Computed values

When Al(CH3CH(CH2)CH3)2(iPr-amd) adsorbed on Al-terminated NiAl(100) (iPr-amd: N,N'-diisopropylacetamidinate) is calculated with RPBE//rev-vdW-DF2 (remark: the same calculation in rev-vdW-DF2 missed its lab check), the E_ads (negative if bound) is 1.07 eV and the formation energy referenced to solid Al and gas-phase CH4, NH3 and H2 is 14.88 eV.
We ran optB88-vdW on rev-vdW-DF2 geometries on an ordered monolayer of the carboxylic acid C13H26O2 (R-COOH → RCOO* + ½ H2, R = dodecyl) on pristine (111) facet of Pt (surface density 5 molecules per nm², 1 in each cell) (remark: not checked against measurements) and found that its average reaction energy per adsorbate (uncoated surface and gas as reference, negative = favourable) is -1.63 eV.
We ran optB88-vdW//rev-vdW-DF2 on the reaction Ta(CH3O)(NH2)* → Ta(CH3O)(NH)* + H* on N-terminated ε-TaN(10-11) (remark: the same calculation in rev-vdW-DF2 missed its lab check; the barrier may be too low, as DFT didn't follow the whole path) and found that its activation energy from the adsorbed reactant is 0.89 eV.
We ran DFT (r2SCAN) on an O atom (bonded to 1 In, 1 Ga and 2 Zn; 3.04 Å from the defect) at an O vacancy with one H 2.8 Å away (charge -1; as H on metal; the missing O was bonded to 3 In; the metals nearest to the vacant site are In at 1.9 Å, In at 2.0 Å, In at 2.5 Å, In at 3.1 Å and In at 3.2 Å) in amorphous In-Ga-Zn oxide (In:Ga:Zn = 4:2:3) (remark: such values missed their lab check; a learned potential made the glass; metals trap two of the electrons, and in HSE06 such forms are almost never as stable as charge +1) and found that its ¹⁷O quadrupolar coupling constant C_Q is -2.67 MHz and its EFG asymmetry parameter η is 0.56.
We ran LAK on r²SCAN geometries on an O atom (bonded to 2 In and 1 Ga; 3.64 Å from the defect) at interstitial H (charge +1; as a hydroxyl; nearest metals Ga at 2.5 Å, In at 2.6 Å, In at 2.9 Å, Ga at 3.1 Å and Ga at 3.2 Å) in amorphous In-Ga oxide (In:Ga = 1:1) (remark: such values missed their lab check; a learned potential made the glass) and found that its ¹⁷O quadrupolar coupling constant C_Q is 3.07 MHz.
When a gain peak (mostly the O-H stretch of hydrogen-bonded OH bonded to two Al and Ru; the higher in wavenumber of 2 such) in the infrared difference spectrum (after less before, reacting groups only, field normal to the surface, 20 cm-1 line width) of the step O-H* + RuCp2 → O-Ru(C5H5)* + CpH on hydroxylated α-Al2O3(0001) surface with 15.3 bridging OH groups per nm² (1.4 nm² surface cell) is calculated with r²SCAN+rVV10 (remark: such values missed their lab check in r2SCAN+rVV10; the product may have lower forms), the harmonic frequency is 3644 cm⁻¹.
We ran DD-PBE0 on HSE06 geometries on tantalum replacing zirconium next to gallium replacing zirconium in m-ZrO2 (charge +1, spin 1/2, about C1 symmetry, nucleus: Ga with 6 O at 1.91 to 2.15 Å, part of the defect, 2.15 Å from the atom with the most spin) (remark: a lower, rearranged state exists; the isotropic part lacks core polarization) and found that its ⁶⁹Ga isotropic hyperfine coupling is -43.6 MHz and its b(⁶⁹Ga) (axial hf term, A∥ = a + 2b) is -0.71 MHz.
When the gas-phase dissociation YCp2(SH)⁺ → YCp(SH) + Cp⁺ is calculated with ωB97M-V//ωB97X-D3(BJ) (remark: not checked against measurements), the dissociation energy at 0 K is 5.06 eV.
We ran HSE06 ΔSCF on r²SCAN geometries on an O atom (neighbours In at 2.05 Å (which has 5 O), In at 2.16 Å (5 O), Zn at 2.16 Å (5 O), Zn at 2.30 Å (4 O); 2.85 Å from the defect) at an O vacancy holding one H (charge +1; as H on metal; the missing O was bonded to 2 In and 1 Zn; nearest metals Zn at 1.9 Å, In at 2.2 Å, In at 2.5 Å, Zn at 3.2 Å and In at 3.2 Å) in amorphous InZnO_x (In/Zn = 5/1) (remark: not checked against measurements; a learned potential made the glass; without the cell's charged background, about 0.2 eV higher per unit of positive charge) and found that its O 1s XPS binding energy shift vs. the mean over O atoms in the defect-free film is -0.07 eV.
We ran ωB97M-V/C-PCM//B3LYP-D4 on Ge-Si bond breaking by OH⁻(aq) in SiGe modeled as a Ge(SiH3)(OH)F-SiH3 cluster (explicit solvation by 3 further H2O, 1 mol dm⁻³ etchant, by an associative mechanism) (remark: this method missed its lab check) and found that its Gibbs free energy of association of the separated reactants into the reactant complex at 25 °C is -1.2 kJ/mol, its G(TS1) − G(separated reactants) for Ge–O bond formation with H transfer at 25 °C is 4.4 kJ/mol, its relative Gibbs energy of intermediate 1 (adduct, 25 °C, separated reactants = 0) is -23.5 kJ/mol, its free energy of the second transition state (Ge–Si bond breaking) relative to the isolated reactants at 25 °C is 61.9 kJ/mol, its second-intermediate free energy referenced to the free reactants (bond broken, entering group bonded to the centre, 25 °C) is 55.3 kJ/mol and its ΔG(TS3, H transfer) vs. separated reactants at 25 °C is 63.3 kJ/mol.
We ran optB88-vdW//rev-vdW-DF2 on the reaction NiCp(NO)* → Ni(Cp)* + NO* on Si-terminated NiSi2(111) precovered with 15.6 Si per nm² (supercell area of 1.15 nm²) (remark: this method puts whole depositions too far uphill; the surface itself rearranges) and found that its energy change of the surface reaction, each species adsorbed on its own is 0.01 eV.
When CH2OH/Ru(0001) precovered with cod at a density of 1.3 nm⁻² (1.59 nm² cell, cod: 1,5-cyclooctadiene) is calculated with rev-vdW-DF2, the minimum adsorbate–surface C–Ru distance is 2.12 Å, the minimum adsorbate–surface H–Ru distance is 1.99 Å, the minimum adsorbate–surface O–Ru distance is 2.29 Å, the length of the longest C-H bond within the adsorbed species is 1.15 Å, the C–O bond length in the adsorbate is 1.48 Å and the O–H bond length in the adsorbate is 0.98 Å.
We ran PBEsol ΔSCF on r²SCAN+rVV10 geometries on a surface N atom (bonded to H and Si, and to V of the adsorbate; donating an H bond to N; level with the adsorbate-free surface's top heavy atom) beside the adsorbed product of the step N-H* + VOCl3 → N-VOCl2* + HCl on β-Si3N4(0001) surface with 6.0 NH2 and 6.0 NH groups per nm² (adsorbed at a surface density of 0.67 × 10¹⁴ per cm²) (remark: its lab check passed, but had no case like this; the product may have lower forms; less sure, as electrons probably drifted into a level that the hole pulls down) and found that its BE(N 1s) relative to E_vac of the surface prior to adsorption (single-line experimental calibration) is 401.68 eV and its ΔEB(N 1s) relative to the substrate line is 1.13 eV.
When rhenium replacing silicon in 4H-SiC (4H polytype, charge 0, spin 1/2, on the hexagonal site of Si, about Cs symmetry, nucleus: Si with 4 C at 1.86 to 1.89 Å, 3.11 Å from the atom with the most spin) is calculated with DD-PBE0 on HSE06 geometries (remark: a mean over unlike nuclei or directions; the isotropic part lacks core polarization), the isotropic hyperfine interaction with the ²⁹Si nucleus is -20.6 MHz and the ²⁹Si anisotropic hyperfine parameter b (with A∥ = a + 2b) is -3.18 MHz.
We ran r²SCAN ΔSCF on the nearest metal to an H on metal at an O vacancy holding two H (charge 0) in amorphous In-Ga-Zn oxide (In:Ga:Zn = 1:3:6) (remark: not checked against measurements; a learned potential made the glass; some sites include a lasting rearrangement of the glass) and found that its avg. ΔBE(Ga 2p) (7 Ga sites, vs. mean Ga BE of the defect-free film) is 0.15 eV, its lowest Ga 2p binding energy shift among 7 Ga sites with respect to the Ga average in the defect-free film is -0.25 eV, its shift in Ga 2p core-electron binding energy (ΔCEBE) from the Ga average of the film without defects, maximum of 7 gallium sites is 0.51 eV and its 1-sigma scatter of the Ga 2p core-electron binding energy shift (ΔCEBE) across 7 sites where the atom concerned is gallium is 0.26 eV.
We ran DFT (r2SCAN) on interstitially incorporated Ni in amorphous Al3O3N (charge state q = 0, arithmetic mean over cells) (remark: not checked against measurements; a learned potential made the glass; a lower path may be missing) and found that its migration barrier over 10 Å from the lowest-energy site is 2.22 eV.
We ran TASK on r²SCAN geometries on the F-43m phase of AlAs with S-for-As substitution at 6.25% of the As positions (doping level 1.4×10²¹ cm⁻³) (periodic dopants in charge state q = 0, undoped lattice parameters from r2SCAN, w/o SOC) (remark: not checked against measurements) and found that its Fermi level relative to the conduction band minimum is 0.533 eV.
When hydrogen in an interstitial position next to indium replacing hafnium in monoclinic HfO2 (total magnetic moment 0 μB for q = 0 and 1 μB for q = -1) is calculated with HISS (remark: one charge is never the lowest (negative U); the host also self-traps holes; such values missed their lab check), the full width at half maximum of the emission band at 0 K for hole capture at charge -1 is 0.56 eV.
When an O atom (bonded to 1 In, 2 Ga and 1 Zn; 2.75 Å from the defect) at an O vacancy holding one H (charge -1; as H on metal; the missing O was bonded to 2 In, 1 Ga and 1 Zn; nearest metals In at 2.1 Å, Zn at 2.1 Å, Ga at 2.3 Å, In at 2.9 Å and Ga at 3.4 Å) in amorphous 2:3:1 indium-gallium-zinc oxide is calculated with HSE06 on r²SCAN geometries (remark: such values missed their lab check; a learned potential made the glass; it may ionize in a larger cell; metals trap two of the electrons, and in HSE06 such forms are almost never as stable as charge +1), the ¹⁷O quadrupolar coupling constant C_Q is 1.55 MHz.
We ran ωB97M-V/SMD//B3LYP-D4 on the aqueous cleavage of the Si-O bond of Si(OSiH3)3-OSiH3 (a cluster model of SiO2) by F⁻ with NH4⁺ (3 further explicit waters, etchant at 1 mol/L, its parts already together, associative path) (remark: this method missed its lab check) and found that its activation free energy at 25 °C (largest rise from the reactants or any earlier minimum) is 78.2 kJ/mol and its decadic logarithm of the Eyring–Polanyi rate per bond in s⁻¹ at 25 °C with the pre-formed etchant complex at 1 mol dm⁻³ is -0.9.
We ran DFT (r2SCAN) on an O atom (bonded to 3 Ga; 3.85 Å from the defect) (the higher in shift of 2 such) at an O vacancy (charge +2; the missing O was bonded to 3 Ga; nearest metals Ga at 1.7 Å, Ga at 2.1 Å, Ga at 2.8 Å, Ga at 3.1 Å and Ga at 3.6 Å) in amorphous Ga2O3 (remark: not checked against measurements; a learned potential made the glass; includes a lasting rearrangement of the glass; without the cell's charged background, about 0.2 eV higher per unit of positive charge; with the core hole its sign may differ) and found that its O 1s BE shift (initial state only) vs. mean O BE of the defect-free film is 0.09 eV and its ΔEB(O 1s, initial state) with respect to the same site in the defect-free cell is 0.57 eV.
When a C atom (in C4H10N; bonded to 2 H, N and C; one of 2 alike) of the adsorbed product of the step SiH2(NEt2)2 → SiH2(NEt2)* + NEt2* on wurtzite (B4) ZnO with a bare (10-10) surface (adsorbed at a surface density of 0.75 × 10¹⁴ per cm²) is calculated with PBEsol ΔSCF on r²SCAN+rVV10 geometries (remark: its lab check passed, but had no case like this; the product may have lower forms), the BE(C 1s) relative to E_vac of the surface prior to adsorption (single-line experimental calibration) is 290.21 eV.
When the ligand transfer O* + PF5 → O-PF4* + F*, which hands F to a top Si atom (originally bonded to 4 O) on amorphous SiO2 containing 1.4 free OH per nm² (1.45 nm² supercell) is calculated with r²SCAN+rVV10 (remark: not checked against measurements; one patch of a glass that a learned potential made; the site is in a strained three-membered ring; the surface is metastable, as it has a lower form), the activation energy from the adsorbed state is 0.39 eV, the TS energy relative to separated reactants is -0.23 eV and the largest cumulative energy rise between any state and a later one on the reaction pathway is 0.39 eV.
When the reaction H2S(g) → S(surface) + H2(g) on Mo(211) surface carrying 1.0 adsorbed sulfur atoms per nm², with no termination before adsorption (0.97 nm² supercell) is calculated with rev-vdW-DF2//r²SCAN+rVV10 (remark: r2SCAN+rVV10 missed its lab check; r2SCAN+rVV10's magnetism here may be an artefact), the average reaction energy from zero to this coverage is -2.76 eV.
When gaseous GeCl2(NEtMe) (name: dichloro(ethylmethylamido)germanium) is calculated with binary-encounter-Bethe (BEB) theory on G0W0 levels//ωB97X-D3(BJ) (remark: this method missed its lab check), the maximum of the total ionization cross section σ_ion(E) for electron collisions is 21.5 Å².
We ran RPBE on r²SCAN geometries on osmium replacing nitrogen in trigonal Ta2N (P-31m) (most stable of the symmetry-inequivalent sites, chemical-potential limits from the pure elements or the onset of spontaneous vacancies, other compounds neglected) (remark: not checked against measurements) and found that its Os impurity formation energy in the Ta-rich limit, referenced to bulk Os is 4.79 eV and its Os impurity formation energy in the N-rich limit, referenced to bulk Os is 7.15 eV.
We ran HISS on a Si DB backed by three C atoms near the interface of SiO2 with the polar faces of 4H-SiC, interface model 3 (0.6 Å into the 4H-SiC from interface 1, the Si face, (0001), of 4H-SiC against SiO2, total charge 0, reaction: Si• + HF → Si-F + H) (remark: one path at one site in one model; not checked against measurements) and found that its reaction energy for infinitely separated reactants and products is -0.65 eV.
We ran LAK on r²SCAN geometries on a Zn atom (bonded to 4 O; to 5 O without the defect; 2.47 Å from the defect) at an O vacancy (charge +2; the missing O was bonded to 2 In and 2 Zn; nearest metals In at 2.4 Å, In at 2.5 Å, Zn at 2.5 Å, Zn at 2.9 Å and Zn at 2.9 Å) in amorphous InZnO_x (In/Zn = 1/3) (remark: such values missed their lab check; a learned potential made the glass; the sign means little, as η is near 1) and found that its ⁶⁷Zn C_Q is 12.3 MHz.
We ran HSE06-D3(BJ) on r²SCAN+rVV10 geometries on a bilayer of ZrSSe (Se-Zr-S from the bottom) on SnSe2 midway between AbC AcB and AbC BaC stacking (sites lettered from the bottom, anions in capitals, strained to a common lattice) (remark: not checked against measurements; sensitive to the layer spacing, which this method didn't relax) and found that its total energy relative to the AbC AcB stacking is 13.81 meV per unit cell.
When the gas-phase protolysis Hf(CH3O)Cl3 + CH3OH → Hf(CH3O)2Cl2 + HCl is calculated with transition-state theory with Eckart tunneling on CCSD(T)//ωB97X-D3(BJ) (remark: the same calculation in ωB97M-V missed its lab check on rates; its basis overbinds saddles with such heavy atoms, so the barrier is probably too low), the log10 k at 100 °C (high-pressure limit, k in cm³ molecule⁻¹ s⁻¹) is -14.9, the log10 k at 200 °C (high-pressure limit, k in cm³ molecule⁻¹ s⁻¹) is -14.7, the log10 k at 300 °C (high-pressure limit, k in cm³ molecule⁻¹ s⁻¹) is -14.6 and the log10 k at 400 °C (high-pressure limit, k in cm³ molecule⁻¹ s⁻¹) is -14.4.
We ran DFT-LDA on the antiparallel AbC BaaB stacking of a GaSe-prototype InS layer on a ZrSe2 layer (atomic planes listed from the bottom, A/B/C for anions, layers strained to share one in-plane unit cell) (remark: not checked against measurements) and found that its energy of the valence band top measured from the vacuum level above is -5.880 eV and its CBM vs. vacuum (top surface) is -5.488 eV.
We ran r²SCAN-D4//ωB97X-D3(BJ) on an intermediate minimum on the potential energy surface for the gas-phase ligand exchange HfI4 + BCl3 → HfClI3 + BCl2I (singlet state, after bond formation but before bond cleavage) (remark: not checked against measurements) and found that its H_rel (298 K, separated reactants as zero) is 14.3 kJ/mol.